Task: estimate the HSE06 result for LaZr2NbO8 (space group I-4).
Answer: calculated widest gap in the density of states around EF 5.026 eV and calculated HOMO-LUMO gap 5.026 eV